Sn-doped CaTiO$_{3}$ perovskite (2 Sn replacing Ti per 8 f.u.), single SQS, zero stress, space group P21, pseudocubic axes with a ≤ b ≤ c by r2SCAN+rVV10 (remark: this method missed its lab check) => soft-mode frequency ω$_{s}$ in the a direction 60 1/cm, b-axis soft-mode frequency 50 1/cm, soft-mode frequency (E ∥ c) 84 1/cm, Δε$_{soft}$/ε$_{ion}$ along a 0.12, soft-mode fraction of the ionic dielectric constant along b 0.95, soft-mode fraction of the ionic dielectric constant along c 0.84
rutile modification of TiO$_{2}$, (110) film clamped to the lattice of IrO2, space group Cmm2, the ideal rutile cell's axes a ≤ b by GGA-PBEsol (remark: the same calculation in r2SCAN+rVV10 missed its lab check; the cell is polar, so this may be a frozen ferroelectric's response; r2SCAN+rVV10 missed a lab check of how strain shifts anatase's soft mode; undoped rutile TiO2 comes out much too soft) => soft-mode frequency ω$_{s}$ in the a direction 165 1/cm, b-axis soft-mode frequency 165 1/cm, soft-mode frequency (E ∥ c) 262 1/cm, Δε$_{soft}$/ε$_{ion}$ along a 0.45, soft-mode fraction of the ionic dielectric constant along b 0.45, soft-mode fraction of the ionic dielectric constant along c 0.89
rutile TiO2, (001) film at 0% biaxial strain, space group I212121, the ideal rutile cell's axes a ≤ b by GGA-PBEsol (remark: the same calculation in r2SCAN+rVV10 missed its lab check; its symmetry isn't settled; r2SCAN+rVV10 missed a lab check of how strain shifts anatase's soft mode; undoped rutile TiO2 comes out much too soft) => soft-mode frequency ω$_{s}$ in the a direction 105 1/cm, b-axis soft-mode frequency 105 1/cm, soft-mode frequency (E ∥ c) 74 1/cm, Δε$_{soft}$/ε$_{ion}$ along a 0.49, soft-mode fraction of the ionic dielectric constant along b 0.49, soft-mode fraction of the ionic dielectric constant along c 0.99
rutile TiO$_{2}$ supercell (8 formula units) containing 1 oxygen vacancy and 2 Al substituting for Ti, film orientation: (101), in-plane lattice: clamped to RuO$_{2}$, space group: P1, configuration: lowest in energy found, axes: ideal rutile cell by GGA-PBEsol (remark: the same calculation in r2SCAN+rVV10 missed its lab check; r2SCAN+rVV10 missed a lab check of how strain shifts anatase's soft mode; undoped rutile TiO2 comes out much too soft) => soft-mode frequency ω$_{s}$ in the a direction 266 1/cm, b-axis soft-mode frequency 266 1/cm, soft-mode frequency (E ∥ c) 127 1/cm, Δε$_{soft}$/ε$_{ion}$ along a 0.17, soft-mode fraction of the ionic dielectric constant along b 0.14, soft-mode fraction of the ionic dielectric constant along c 0.27
perovskite SrTiO3, (001) film at -3% biaxial strain, space group I4cm, pseudocubic axes a ≤ b by r2SCAN+rVV10 (remark: this method missed its lab check; the cell is polar, so this may be a frozen ferroelectric's response; r2SCAN+rVV10 missed a lab check of how strain shifts anatase's soft mode; omits the quantum motion that keeps real SrTiO3 non-polar) => soft-mode frequency ω$_{s}$ in the a direction 184 1/cm, b-axis soft-mode frequency 184 1/cm, soft-mode frequency (E ∥ c) 154 1/cm, Δε$_{soft}$/ε$_{ion}$ along a 0.30, soft-mode fraction of the ionic dielectric constant along b 0.30, soft-mode fraction of the ionic dielectric constant along c 0.33
(La, Ga) co-substituted perovskite SrTiO$_{3}$ (2 La on Sr sites and 2 Ga on Ti sites per 8 formula units), one quasi-random cell, stress-free, space group Amm2, pseudocubic axes a ≤ b ≤ c by DFT-LDA (remark: the same calculation in r2SCAN+rVV10 missed its lab check; functionals disagree on whether it's polar; the cell is polar, so this may be a frozen ferroelectric's response; omits the quantum motion that keeps real SrTiO3 non-polar) => soft-mode frequency ω$_{s}$ in the a direction 78 1/cm, b-axis soft-mode frequency 93 1/cm, soft-mode frequency (E ∥ c) 93 1/cm, Δε$_{soft}$/ε$_{ion}$ along a 0.78, soft-mode fraction of the ionic dielectric constant along b 0.32, soft-mode fraction of the ionic dielectric constant along c 0.32
a (101) superlattice of rutile TiO2 and ZrO2, 1 and 1 cation planes in turn, stress-free, space group Pc, the ideal rutile cell's axes by DFT-LDA (remark: the same calculation in r2SCAN+rVV10 missed its lab check; the cell is polar, so this may be a frozen ferroelectric's response; undoped rutile TiO2 comes out much too soft) => soft-mode frequency ω$_{s}$ in the a direction 85 1/cm, b-axis soft-mode frequency 140 1/cm, soft-mode frequency (E ∥ c) 85 1/cm, Δε$_{soft}$/ε$_{ion}$ along a 0.18, soft-mode fraction of the ionic dielectric constant along b 0.34, soft-mode fraction of the ionic dielectric constant along c 0.14
TiO$_{2}$:Ba,F (rutile, 1 Ba_Ti + 2 F_O in 8 f.u.), Imm2 symmetry, lowest in energy of the configurations tested, relaxed at zero stress, axes as in ideal rutile (a ≤ b) by r2SCAN+rVV10 (remark: this method missed its lab check; the rutile cell is partly reconstructed; undoped rutile TiO2 comes out much too soft) => soft-mode frequency ω$_{s}$ in the a direction 214 1/cm, b-axis soft-mode frequency 214 1/cm, soft-mode frequency (E ∥ c) 232 1/cm, Δε$_{soft}$/ε$_{ion}$ along a 0.33, soft-mode fraction of the ionic dielectric constant along b 0.33, soft-mode fraction of the ionic dielectric constant along c 0.37